| crystal | symmetry | system | theory | remark | valence band maximum below the vacuum level [eV] |
|---|---|---|---|---|---|
| ZnMoO4 | C2/c, #15 | two-dimensional structure, 2-layer | HSE06 hybrid DFT | - | 8.82 |
| (100) Ga5NP4 surface | Imm2, #44 | 7.4 Å slab | DFT-LDA | - | 5.50 |
| 4H-PbI2 | P63mc, #186 | two-dimensional structure, 1 monolayer | r2SCAN+rVV10 | - | 6.65 |
| ScTeI | - | S at the Te position in a sheet, 1 of 12 replaced | DFT (PBEsol) | doubtful | 5.17 |
| (001) LaAs2 surface | P21/c, #14 | 10.2 Å slab | DFT (PBEsol) | - | 3.53 |
| (111) Ra2Sn surface | Fm-3m, #225 | 14.7 Å slab | r2SCAN+SOC | - | 2.06 |
| ferropseudobrookite (FeTi2O5) | - | (001) surface, 5.0 Å slab | HLE16 | - | 5.86 |
| Bi3Sb3S4Te5 | P1, #1 | two-dimensional structure, 1 monolayer | DFT-LDA | doubtful | 5.39 |
| (100) ordered Cd0.2Hg0.8S0.4Se0.6 surface | Imm2, #44 | 6.4 Å slab | HISS | - | 6.20 |
| (010) Ag2PdF4 surface | P21/c, #14 | 13.1 Å slab | HSE06 hybrid DFT | - | 7.07 |
| TiSn4S9Se | Cm, #8 | two-dimensional structure, 2-layer | DFT-LDA | - | 6.16 |
| (100) Ga2AlAs3 surface | C2, #5 | 18.0 Å slab | HSE03 | - | 5.40 |
| (010) BaAg2Te2 surface | Pnma, #62 | 9.2 Å slab | HISS | - | 4.90 |
| (110) CdPo surface | F-43m, #216 | 7.1 Å slab | N12-SX | - | 5.06 |
| ordered Sn0.5Ge0.5S0.75Se1.25 | Pm, #6 | two-dimensional structure, 1 monolayer | PBEsol+D3(BJ) | doubtful | 6.08 |
| (11-20) Ga2Al2NP3 surface | R3m, #160 | 9.2 Å slab | r2SCAN meta-GGA | - | 5.52 |